Calculated properties

Formula & Symmetry & Method & Bulk modulus B$_0$ [GPa] & observed \\
\hline
fluorite-type cobalt disilicide & Fm-3m & PBEsol & 194 & CoSi2 (Fm-3m): bulk modulus 158 GPa (298 K, 660 Å film on Si(100), from fitted C11 and C12, Brillouin scattering) \\
InGa$_5$P$_3$As$_3$ & P3m1 & PET-OMat-S+D3(BJ) (machine-learned potential) & 69 & - \\
B2AlAs3 & Imm2 & PBEsol & 109 & - \\
Pb4SeSTe2 & P2/m, monoclinic & PBE & 44 & - \\